First-principles data

| Crystal | Case | Theory | Zn-P distance at the transition state (a bond that the reaction forms) [Å] | C-In distance at the transition state (a bond that the reaction forms) [Å] | Zn-C distance at the transition state (a bond that the reaction breaks) [Å] | Lower bound on the transition state's imaginary frequency [cm-1] |
|---|---|---|---|---|---|---|
| clean InP(111)A-(2×2) surface | reaction Zn(CH3)2(g) → ZnCH3* + CH3* (dissociative adsorption; ZnCH3 goes to the P atom and CH3 to the In atom) at two bonded surface atoms (bare In and bare P), 1.80 nm² cell | r2SCAN+rVV10 | 2.44 | 2.51 | 2.12 | 21 |